Simulation summary

PSeO (I4/mmm) / PBEsol (remark: without LO-TO splitting) / maximum zone-center phonon frequency (no LO-TO splitting) 440 cm⁻¹
Cd2Mg4Se3S3 (P1) / HSE06 / theoretical smallest valence-to-conduction band gap at the same k-point 3.087 eV
AuPb (P6_3/mmc) / optB88-vdW / DOS near EF (about ±0.2 eV) 0.363 states/eV per atom / average Fermi velocity 11.17 10⁵ m/s / isotropic shear modulus μ (Hill approximation) 14.37 GPa / E_Hill 39.73 GPa / elastic stiffness c11 66.67 GPa / elastic stiffness c12 50.04 GPa
NaLuCo4O8 (F-43m) / CHGNet 0.3.0 (machine-learned potential) / longitudinal wave velocity of the polycrystalline aggregate 5.078 km s⁻¹ / vt (polycrystal) 2.102 km s⁻¹ / Debye temperature from elastic constants 320.6 K
Mg4Zn4S7Se (P3m1), +3% biaxial strain in the (10-10) plane / r²SCAN / strain energy 12.98 meV per atom / direction-averaged in-plane stress σip (positive for tension) 3.233 GPa
HfAu5Zn4 (P4/mmm), +1% (001) biaxial strain / r²SCAN / theoretical bandgap energy 0.00 eV
Ag2MgZrSeS3 (Pm) / PBEsol / mean Ag-site bond distance (CN = 6) 2.818 Å
TiTa2Mo5 (I4/mmm), under uniaxial strain of +1.6% in the [110] direction / PBEsol / mean atomic volume 15.9 A^3/atom
bcc nickel / PBEsol (remark: doubtful: the cell is unstable against strain in DFT) / elastic stiffness c11 168.0 GPa / elastic stiffness c12 244.7 GPa / elastic stiffness c44 172.7 GPa
L10 manganese aluminum / PBEsol / mean atomic volume 12.8 A^3/atom
Ga3Se2 (R-3m) / LDA / formation energy per atom -0.35 eV atom⁻¹
Pb3Ge2Sn (I-4m2), -1.5% (001) biaxial strain / PBEsol / DOS near EF (about ±0.2 eV) 0.266 states/eV per atom / strain energy 1.803 meV per atom / direction-averaged in-plane stress σip (positive for tension) -0.581 GPa
GeI2 (P63mc) / MS2 / directionally averaged hole effective mass (harmonic mean) 1.424 m0
TiSn2S3Se3 (R3) / r2SCAN+D3(BJ) (remark: doubtful: the gap is so narrow that the bands may be inverted) / directionally averaged hole effective mass (harmonic mean) 0.461 m0
Au2Ag6Bi (Immm), at 1.5 GPa / MACE-MPA-0 (machine-learned potential) / mean atomic volume 19.1 A^3/atom
Hg2MgO3 (Cmc2_1) / r²SCAN / mean atomic volume 15.5 A^3/atom